Q: What does rev-vdW-DF2 give for a neutral Ni vacancy in NiB (space group Cmcm) (24-atom cell, B-rich) (remark: doubtful: it includes the strain energy of another functional's geometry)?
A: The formation energy E$_f$ is 1.1 eV.

Q: What does vdW-DF-C09 give for a neutral tantalum-site vacancy in C2 Mo1 Ta1 (space group P-6m2) (36-atom supercell, referenced to the pure elements) (remark: doubtful: it includes the strain energy of another functional's geometry)?
A: The formation energy E$_f$ is 5.1 eV.

Task: estimate the SevenNet-0 (machine-learned potential) result for a neutral bismuth-site vacancy (site 2 of 3) in Bi3 Ge1 Sc1 Te7 (space group P3m1) (36-atom supercell, referenced to the pure elements) (remark: doubtful: it includes the strain energy of another functional's geometry).
Answer: formation energy E$_f$ 1.0 eV

Q: What does r2SCAN+SOC give for a neutral tantalum-site vacancy (site 2 of 3) in C1 Hf1 N1 Ta1 (space group P1) (24-atom supercell, referenced to the pure elements) (remark: doubtful: it includes the strain energy of another functional's geometry)?
A: The formation energy E$_f$ is 4.8 eV.

Q: What does LDA give for a neutral oxygen-site vacancy in Al1 In1 O3 (space group R3c) (40-atom supercell, referenced to the pure elements) (remark: doubtful: it includes the strain energy of another functional's geometry)?
A: The formation energy E$_f$ is 5.4 eV.

Task: estimate the PBE result for a neutral nitrogen-site vacancy (site 1 of 3) in N5 Nb3 Ta2 (space group P-6m2) (40-atom supercell, referenced to the pure elements).
Answer: formation energy E$_f$ 4.5 eV

Task: estimate the MACE-MPA-0 (machine-learned potential) result for a neutral nitrogen-site vacancy in Fe7 Mn1 N2 (space group P4/mmm) (40-atom supercell, referenced to the pure elements).
Answer: formation energy E$_f$ 1.0 eV

Task: estimate the PBE result for a neutral molybdenum-site vacancy in Al1 C1 Mo1 Nb1 (space group P-6m2) (32-atom supercell, referenced to the pure elements).
Answer: formation energy E$_f$ 2.1 eV

Q: What does PBEsol give for a neutral Li interstitial in AlN (space group F-43m) (32-atom cell, Al-rich)?
A: The formation energy E$_f$ is 2.1 eV.

Q: What does PET-OMat-S (machine-learned potential) give for a neutral phosphorus-site vacancy in cubic aluminum phosphide (54-atom simulation cell, Al-rich chemical potentials)?
A: The formation energy E$_f$ is 2.6 eV.

Q: What does PBE give for neutral interstitial oxygen in 1T-platinum ditelluride (27-atom simulation cell, Pt-rich chemical potentials) (remark: doubtful: it includes the strain energy of another functional's geometry)?
A: The formation energy E$_f$ is 0.7 eV.

Task: estimate the LAK result for neutral interstitial boron in C1 Nb1 Ta1 (space group P3m1) (27-atom supercell, referenced to the pure elements) (remark: doubtful: it includes the strain energy of another functional's geometry).
Answer: formation energy E$_f$ 0.3 eV

Q: What does PBEsol give for a neutral niobium-site vacancy in Nb1 Si4 Ti3 (space group Pmmm) (32-atom supercell, referenced to the pure elements) (remark: doubtful: it includes the strain energy of another functional's geometry)?
A: The formation energy E$_f$ is 2.0 eV.

Q: What does SevenNet-0 (machine-learned potential) give for a neutral carbon-site vacancy (next to 1 Nb and 5 Ta) in C3 Nb1 Ta2 (space group I4/mmm) (30-atom supercell, referenced to the pure elements)?
A: The formation energy E$_f$ is 0.6 eV.

Task: estimate the PBE result for a neutral oxygen-site vacancy in NiAs-type barium oxide (36-atom simulation cell, Ba-rich chemical potentials).
Answer: formation energy E$_f$ 0.7 eV

Q: What does PBE give for a neutral yttrium-site vacancy in yttrium orthoaluminate (YAlO$_3$) (space group R32) (40-atom supercell, referenced to the pure elements)?
A: The formation energy E$_f$ is 10.5 eV.

Q: What does PBEsol give for a neutral oxygen-site vacancy (next to 1 W) in tetragonal tungsten trioxide (space group P4/nmm) (32-atom simulation cell, O-rich chemical potentials)?
A: The formation energy E$_f$ is 3.9 eV.

Q: What does PBE give for a neutral molybdenum-site vacancy (next to 4 Co and 4 Mo) in Al1 Co1 Mo2 (space group F-43m) (32-atom supercell, referenced to the pure elements)?
A: The formation energy E$_f$ is 2.0 eV.

Q: What does r2SCAN+D3(BJ) give for a neutral sulfur antisite on the molybdenum site (next to 6 Se) in molybdenum sulfide selenide (MoSeS) (space group P-3m1) (36-atom supercell, referenced to the pure elements)?
A: The formation energy E$_f$ is 5.9 eV.

Q: What does r2SCAN+D3(BJ)-ATM give for a neutral zinc-site vacancy (site 3 of 5) in Ca1 O6 Zn5 (space group P3m1) (36-atom supercell, referenced to the pure elements) (remark: doubtful: it includes the strain energy of another functional's geometry)?
A: The formation energy E$_f$ is 6.3 eV.

Task: estimate the TPSS result for neutral interstitial hydrogen in beta-silicon nitride (42-atom simulation cell, Si-rich chemical potentials) (remark: doubtful: it includes the strain energy of another functional's geometry).
Answer: formation energy E$_f$ 4.1 eV

Q: What does r2SCAN+SOC give for a neutral Cl vacancy in vacancy-ordered double perovskite Rb2WCl6 (space group Fm-3m) (36-atom cell, from the pure elements) (remark: doubtful: it includes the strain energy of another functional's geometry)?
A: The formation energy E$_f$ is 3.3 eV.

Q: What does rSCAN give for a neutral oxygen self-interstitial in Li1 Na1 O1 (space group P6$_3$/mmc) (24-atom supercell, referenced to the pure elements) (remark: doubtful: it includes the strain energy of another functional's geometry)?
A: The formation energy E$_f$ is -0.7 eV.

Task: estimate the r2SCAN+SOC result for a neutral nitrogen-site vacancy (site 3 of 6) in Mo5 N8 W3 (space group Cm) (32-atom supercell, referenced to the pure elements) (remark: doubtful: it includes the strain energy of another functional's geometry).
Answer: formation energy E$_f$ 2.2 eV

Task: estimate the PBEsol result for a neutral carbon-site vacancy (next to 3 Ta and 1 W) in C4 Si2 Ta1 W1 (space group P3m1) (32-atom supercell, referenced to the pure elements) (remark: doubtful: it includes the strain energy of another functional's geometry).
Answer: formation energy E$_f$ 0.5 eV

Task: estimate the SevenNet-l3i5 (machine-learned potential) result for a neutral F vacancy (site 1 of 3) in a sheet of CaFCl (36-atom cell, from the pure elements).
Answer: formation energy E$_f$ 4.5 eV

Task: estimate the PBEsol result for a neutral gallium-site vacancy (next to 4 P) in As1 Ga2 In2 P3 (space group R3m) (32-atom supercell, referenced to the pure elements).
Answer: formation energy E$_f$ 3.7 eV

Task: estimate the LDA result for a neutral S-on-Sb antisite in Sb2S3 (space group R-3m) (under +1.5% of biaxial strain in the (0001) plane, 35-atom cell, S-rich) (remark: doubtful: it includes the strain energy of another functional's geometry).
Answer: formation energy E$_f$ 1.1 eV

Q: What does PBE+D3 give for neutral interstitial nitrogen in Cu2 Zn1 (space group I4/mmm) (27-atom supercell, referenced to the pure elements) (remark: doubtful: it includes the strain energy of another functional's geometry)?
A: The formation energy E$_f$ is 2.2 eV.

Q: What does r2SCAN+rVV10 give for a neutral Sc-on-Y antisite (site 2 of 2) in Y2ScAlO6 (space group R3) (40-atom cell, from the pure elements)?
A: The formation energy E$_f$ is 0.6 eV.

Q: What does MACE-MPA-0 (machine-learned potential) give for a neutral O vacancy (next to 3 Al and 1 Cu) in Cu2GaAlO4 (space group P-3m1) (32-atom cell, from the pure elements)?
A: The formation energy E$_f$ is 5.9 eV.

Q: What does rSCAN give for a neutral germanium-site vacancy (next to 1 Ge and 3 Sn) in Ge3 Sn1 (space group P6$_3$mc) (32-atom simulation cell, Ge-rich chemical potentials) (remark: doubtful: it includes the strain energy of another functional's geometry)?
A: The formation energy E$_f$ is 1.7 eV.